{"compound": "hexagonal Ir2B3", "space_group": "P63/mmc, no. 194", "system": "on the lattice of Co2B3", "method": "GGA-PBEsol", "density of states within about 0.2 eV of the Fermi level [states/eV per atom]": 0.246}
{"compound": "cubic AlIr2Sc", "space_group": "Fm-3m, no. 225", "method": "LDA", "density of states within about 0.2 eV of the Fermi level [states/eV per atom]": 0.064, "shear modulus (Hill average) [GPa]": 120.1, "Young's modulus (Hill average) [GPa]": 305.9, "elastic constant C11 [GPa]": 369.5, "elastic constant C12 [GPa]": 153.6, "elastic constant C44 [GPa]": 128.9}
{"compound": "tetragonal TaZr4C5", "space_group": "I4/m, no. 87", "method": "PET-OMat-S (machine-learned potential)", "elastic constant C44 [GPa]": 150.8, "Poisson's ratio (Hill average)": 0.214, "longitudinal speed of sound in a polycrystal [km/s]": 7.596, "transverse speed of sound in a polycrystal [km/s]": 4.582, "elastic Debye temperature [K]": 647.8}
{"compound": "InAl5As4P2", "space_group": "P3m1", "system": "at 4 GPa", "method": "HSE06", "change in volume [%]": -4.593}
{"compound": "Y4Co4InGa", "space_group": "C2", "system": "no spin", "method": "GGA-PBEsol", "density of states within about 0.2 eV of the Fermi level [states/eV per atom]": 0.894, "energy relative to the ferromagnetic start [meV per Co atom]": 3.82}
{"compound": "hexagonal Ge2Si", "space_group": "P-62m, no. 189", "method": "AM05", "density of states within about 0.2 eV of the Fermi level [states/eV per atom]": 0.432}
{"compound": "tetragonal Ga4Li3NiCa2", "space_group": "P-4m2, no. 115", "method": "HSE06", "theoretical band gap [eV]": 0.0}
{"compound": "tetragonal NiPd2WGe2", "space_group": "P-4m2, no. 115", "system": "at 3 GPa", "method": "r²SCAN", "density of states within about 0.2 eV of the Fermi level [states/eV per atom]": 0.958}
{"compound": "tetragonal NiPt2Y", "space_group": "P4/mmm, no. 123", "method": "r²SCAN", "lattice constant a [Å]": 4.037, "lattice constant c [Å]": 4.003, "density [g/cm³]": 13.69, "mean distance to the nearest neighbour [Å]": 2.842}
{"compound": "monoclinic In2K2S3Te", "space_group": "C2, no. 5", "system": "+2% biaxial strain in the (010) plane", "method": "PET-OMat-S (machine-learned potential)", "energy relative to the unstrained cell [meV/atom]": 3.008, "mean in-plane stress, positive in tension [GPa]": 0.686}
{"compound": "cubic PbY3B", "space_group": "Pm-3m, no. 221", "method": "PBEsol+U+SOC", "theoretical band gap [eV]": 0.0}
{"compound": "cubic ZnPtVLi", "space_group": "F-43m, no. 216", "method": "r²SCAN", "formation energy [eV/atom]": -0.4}
{"compound": "cubic PbCs2F6", "space_group": "Fm-3m, no. 225", "method": "GGA-PBEsol", "mean electronic relative permittivity": 2.244, "long-wavelength refractive index (mean over directions)": 1.498, "birefringence (extraordinary less ordinary index)": 0.000, "lowest optical phonon at the zone centre (negative if imaginary) [cm⁻¹]": -29.63}
{"compound": "trigonal Sn3HfS6Te2", "space_group": "P3m1, no. 156", "method": "r2SCAN+D3(BJ)", "theoretical band gap [eV]": 0.0}
{"compound": "cubic AlCuAgSc", "space_group": "F-43m, no. 216", "method": "PET-OMat-S (machine-learned potential)", "formation energy [eV/atom]": -0.3}
{"compound": "AlTe", "space_group": "C2/m", "system": "on the lattice of GaTe", "method": "rev-vdW-DF2", "hole mass (harmonic mean over directions) [m_e]": 0.547}
{"compound": "trigonal Pb2KRbP2", "space_group": "P3m1, no. 156", "method": "HSE06", "theoretical band gap [eV]": 0.9}
{"compound": "tetragonal Ru4La2GeSb3", "space_group": "P-4m2, no. 115", "system": "on the lattice of La2Ni4GeSb3", "method": "r²SCAN", "mean distance to the nearest neighbour [Å]": 2.672, "mean distance from the Ru site to its first shell of neighbours [Å]": 2.529}
{"compound": "BaZrN2", "space_group": "R-3m", "system": "-0.8% biaxial strain in the (10-10) plane", "method": "GGA-PBEsol", "volume [Å³/atom]": 15}
{"compound": "monoclinic Ag4Ge2S4TeSe", "space_group": "Cm, no. 8", "method": "AM05", "theoretical band gap [eV]": 0.5}
{"compound": "β-tin(II) selenide", "method": "HISS", "theoretical band gap [eV]": 0.6, "expt.": "SnSe (orthorhombic, Pnma): band gap = 0.9 eV"}
{"compound": "cubic Pt12MnTi3", "space_group": "Im-3m, no. 229", "method": "MACE-MPA-0 (machine-learned potential)", "lowest optical phonon at the zone centre (negative if imaginary) [cm⁻¹]": 70.92}
{"compound": "monoclinic MnMg5S6", "space_group": "C2/m, no. 12", "method": "HSE12s", "largest spin moment on one atom [μB]": 4.569}
{"compound": "AuCuSb2O2Se2", "space_group": "P-4m2", "method": "sX-LDA", "theoretical band gap [eV]": 0.5}